DFT results

## tetragonal BaGe2P2 [P42mc]
DFT (r2SCAN) results
B0: 54 GPa

## spinel LiS4Ti2
DFT (PBE) results
B0: 63 GPa